Calculated properties

## C_i defect near the interface of nitrided SiO2 on the (11-20) face of 4H-SiC, 0.1 Å into the amorphous SiO2 from interface 2, bonded to 1 H + 1 N + 1 Si at charge +2, bonded to 1 O + 2 Si at charge -2
HISS results
remark: one site in one model; the defect moves or rebonds away from this site; the same calculation in HSE06 missed its lab check
+2/+1 trap level above the valence band edge of 4H-SiC: 0.42 eV
+1/0 trap level above the valence band edge of 4H-SiC: 0.46 eV

## one C atom replacing Si in the vicinity of the Al2O3/4H-SiC(0001) interface, 1.0 Å into the 4H-SiC from interface 1, the Si face, (0001), of 4H-SiC against Al2O3, at a site bonded to 3 C + 1 O
HISS results
remark: one site in one model; a metastable level in HSE06; includes a wider rearrangement of the stack; not converged with the cell's size; an unsure charge correction; the same calculation in HSE06 missed its lab check
-1/-2 trap level above the valence band edge of 4H-SiC: 1.99 eV